SnSi3C6 (space group Cm), at 10 GPa by DFT-PBEsol => volume 9.9 Å³/atom